MACE-MPA-0 (machine-learned potential) predicts that MgBi2O6 (P42/mnm) (biaxial ε∥ = +1%, (001) plane) has a strain energy of 1.470 meV/atom and an average in-plane normal stress (+ tensile, − compressive) of 1.744 GPa.
rev-vdW-DF2 predicts that Bi5SbS4Te5 (P3m1) (biaxial ε∥ = -1%, (0001) plane) has a strain energy of 1.472 meV/atom and an average in-plane normal stress (+ tensile, − compressive) of -0.771 GPa.
GFN1-xTB (tight binding) predicts that cooperite (platinous sulfide) (+1.5% biaxial (001) strain at constant perpendicular cell length) (remark: doubtful: it relaxed to a cell whose proportions differ from the given one's by over 8%) has a strain energy of 6.006 meV/atom and an average in-plane normal stress (+ tensile, − compressive) of 3.334 GPa.
SevenNet-0 (machine-learned potential) predicts that Ru3AlCo3 (R3m) (uniaxial [0001] strain of -1.2%) (remark: not the ground state) has a strain energy of 1.354 meV/atom and a σ (uniaxial, tension positive) of -2.799 GPa.
MACE-MPA-0 (machine-learned potential) gives FeCoNi2 (Pmm2) (under +1.5% shear between [001] and [100]) a strain energy of 1.027 meV/atom and a σ_shear of 1.956 GPa.
PBEsol gives Cd2Hg4S3Se3 (Cm) (biaxial ε∥ = -1.6%, (100) plane) a strain energy of 1.974 meV/atom and an average in-plane normal stress (+ tensile, − compressive) of -0.705 GPa.
r2SCAN predicts that Pt4NiCu5 (P4/mmm) (+1% biaxial strain in the (001) plane) has a strain energy of 1.026 meV/atom and an average in-plane normal stress (+ tensile, − compressive) of 1.277 GPa.
r2SCAN gives La2Mo2C3 (C2/m) (biaxial ε∥ = +1.5%, (100) plane) a strain energy of 3.797 meV/atom and an average in-plane normal stress (+ tensile, − compressive) of 2.439 GPa.
PET-OMat-S+D3(BJ) (machine-learned potential) gives ruthenium tetraoxide (C2/c) (biaxial ε∥ = +2%, (001) plane) a strain energy of 1.134 meV/atom and an average in-plane normal stress (+ tensile, − compressive) of 0.510 GPa.
GAM gives Pb2Cd2SnS5 (I4mm) (biaxial ε∥ = +0.5%, (110) plane) a strain energy of 0.125 meV/atom and an average in-plane normal stress (+ tensile, − compressive) of 0.373 GPa.
MACE-MPA-0 (machine-learned potential) predicts that MgCdZn2O4 (R3m) (+3% biaxial (11-20) strain at constant perpendicular cell length) has a strain energy of 17.50 meV/atom and an average in-plane normal stress (+ tensile, − compressive) of 6.562 GPa.
PET-OMat-S (machine-learned potential) predicts that Zr4TaN4 (I4/m) (biaxial ε∥ = +3%, (001) plane) has a strain energy of 31.10 meV/atom and an average in-plane normal stress (+ tensile, − compressive) of 11.95 GPa.
CHGNet 0.3.0 (machine-learned potential) gives Hf4Fe4Cu2Rh2AlIn3 (Fmm2) (+1% biaxial (001) strain at constant perpendicular cell length) a strain energy of 2.688 meV/atom and an average in-plane normal stress (+ tensile, − compressive) of 2.784 GPa.
PET-MAD-S 1.6 (machine-learned potential) predicts that Au2Pb3 (P63/mmc) (+1% biaxial strain in the (0001) plane) has a strain energy of 1.079 meV/atom and an average in-plane normal stress (+ tensile, − compressive) of 0.627 GPa.
r2SCAN gives Hf2Ge (I4/mcm) (uniaxial [001] strain of +0.5%) a strain energy of 0.333 meV/atom and a σ (uniaxial, tension positive) of 1.179 GPa.
SevenNet-0 (machine-learned potential) gives Sc4ZrO (C2/c) (+1.5% uniaxial strain along [100]) a strain energy of 0.584 meV/atom and a σ (uniaxial, tension positive) of 0.777 GPa.
r2SCAN predicts that RbBrCl2 (R-3m) (+2% biaxial (0001) strain at constant perpendicular cell length) has a strain energy of 1.822 meV/atom and an average in-plane normal stress (+ tensile, − compressive) of 0.591 GPa.
MS2 predicts that SbGaO2Se (P4mm) (biaxial ε∥ = +1.5%, (001) plane) (remark: doubtful: the pseudopotential, basis or grid may have caused an error) has a strain energy of 3.270 meV/atom and an average in-plane normal stress (+ tensile, − compressive) of 2.977 GPa.
PET-OMat-S (machine-learned potential) predicts that HoAl2 (Fd-3m) (+3.6% uniaxial strain along [001]) (remark: not the ground state) has a strain energy of 11.72 meV/atom and a σ (uniaxial, tension positive) of 5.012 GPa.
r2SCAN predicts that LiMgIr4Sn4 (Pmm2) (+1.5% biaxial (001) strain at constant perpendicular cell length) (remark: doubtful) has a strain energy of 7.267 meV/atom.
MACE-MPA-0+D3(BJ) (machine-learned potential) gives VTe (Cmcm) (-2% biaxial strain in the (001) plane) a strain energy of 4.843 meV/atom and an average in-plane normal stress (+ tensile, − compressive) of -1.745 GPa.
PET-OMat-S (machine-learned potential) gives an isolated sheet of InSiTe3 (under an in-plane biaxial strain of -1.5%) a strain energy of 3.786 meV/atom and a mean in-plane 2D stress (positive = tensile) of -0.938 N/m.
PET-OMat-S (machine-learned potential) gives TaPb2 (Fddd) (uniaxial [010] strain of +2%) a strain energy of 3.436 meV/atom and a σ (uniaxial, tension positive) of 2.143 GPa.
PBEsol gives Ca4GeTe2S3 (C2) (-1.6% uniaxial strain along [100]) a strain energy of 1.707 meV/atom and a σ (uniaxial, tension positive) of -1.338 GPa.